Calculated properties

HSE06 gives the (Be$_{Si}$–Ti$_{Si}$) defect complex in 4H-SiC [P6$_{3}$mc] (4H polytype, charge 0, spin 1, on the hexagonal site of Si and the quasi-cubic site of Si, about Cs symmetry, nucleus: Si with 4 C at 1.86 to 1.90 Å, 1.86 Å from the atom with the most spin, mean of 2 alike) (remark: the isotropic part lacks core polarization) a smallest-magnitude principal value of the ²⁹Si hyperfine tensor of 12.3 MHz, a ²⁹Si principal hyperfine coupling constant (intermediate in magnitude) of 12.7 MHz and a largest-magnitude principal component of A(²⁹Si) of 13.1 MHz.